Computed values

DFT-PBEsol gives a sulfur-on-phosphorus substitution in GaP (charge state +1) a S–Ga distance to the 4 nearest Ga neighbors of 2.45 Å and a S–Ga stretching force constant for the 4 nearest Ga neighbors of 2.9 eV/Å².